Simulation summary

At the DFT (r2SCAN) level, Cu2ZnIn in P4/mmm shows a minimum copper–zinc bond distance d_min of 2.53 Å and a minimum copper–indium bond distance d_min of 2.80 Å.

According to DFT (r2SCAN), Si in Ia-3 has a Si–Si nearest-neighbor distance of 2.32 Å.

According to r²SCAN+U, Ba2CuZnMn2F14 in C2/c has a minimum manganese–fluorine bond distance d_min of 1.83 Å, a minimum copper–fluorine bond distance d_min of 1.89 Å, a minimum zinc–fluorine bond distance d_min of 2.04 Å and a minimum barium–fluorine bond distance d_min of 2.64 Å.

According to DFT (r2SCAN), MnCo2 in I4/mmm has a Co–Co nearest-neighbor distance of 2.39 Å and a minimum manganese–cobalt bond distance d_min of 2.53 Å.

At the DFT (r2SCAN) level, PdAu7In4 in P-1 shows a minimum palladium–indium bond distance d_min of 2.74 Å, a minimum gold–indium bond distance d_min of 2.76 Å, a minimum palladium–gold bond distance d_min of 2.79 Å and an Au–Au nearest-neighbor distance of 2.81 Å.

At the r²SCAN+rVV10 level, Li(NH3)2Br in C2/c shows a minimum nitrogen–hydrogen bond distance d_min of 1.02 Å, a minimum lithium–nitrogen bond distance d_min of 2.03 Å and a minimum lithium–bromine bond distance d_min of 2.47 Å.

According to DFT (r2SCAN), YRh3Sn2 in P6/mmm has a minimum rhodium–tin bond distance d_min of 2.62 Å and a minimum yttrium–tin bond distance d_min of 3.31 Å.

According to DFT (r2SCAN), V5Si in Cmmm has a V–V nearest-neighbor distance of 2.51 Å and a minimum vanadium–silicon bond distance d_min of 2.57 Å.

At the DFT (r2SCAN) level, Mn19Ge12 in C2 shows a minimum manganese–germanium bond distance d_min of 2.45 Å.

At the DFT (r2SCAN) level, Na2Ba6Si4O15 in P2_1/c shows a minimum silicon–oxygen bond distance d_min of 1.60 Å, a minimum sodium–oxygen bond distance d_min of 2.30 Å and a minimum barium–oxygen bond distance d_min of 2.55 Å.

According to DFT (r2SCAN), Zr4MoPd3 in P4/mmm has a minimum zirconium–molybdenum bond distance d_min of 2.84 Å and a minimum zirconium–palladium bond distance d_min of 2.89 Å.

At the r²SCAN+U level, spinel LiInCr4O8 shows a minimum chromium–oxygen bond distance d_min of 1.97 Å, a minimum lithium–oxygen bond distance d_min of 2.01 Å and a minimum indium–oxygen bond distance d_min of 2.04 Å.

At the DFT (r2SCAN) level, YNi2RuGa4 in R-3m shows a minimum nickel–gallium bond distance d_min of 2.46 Å, a minimum ruthenium–gallium bond distance d_min of 2.53 Å and a minimum yttrium–gallium bond distance d_min of 2.97 Å.

According to r²SCAN+U, Sr3FeSbO7 in I4mm has a minimum antimony–oxygen bond distance d_min of 1.91 Å, a minimum iron–oxygen bond distance d_min of 1.96 Å and a minimum strontium–oxygen bond distance d_min of 2.35 Å.

At the DFT (r2SCAN) level, WPt in Amm2 shows a minimum tungsten–platinum bond distance d_min of 2.75 Å, a W–W nearest-neighbor distance of 2.75 Å and a Pt–Pt nearest-neighbor distance of 2.77 Å.

At the DFT (r2SCAN) level, PuO(OH) in P2_1/m shows a minimum oxygen–hydrogen bond distance d_min of 0.96 Å and a minimum plutonium–oxygen bond distance d_min of 2.35 Å.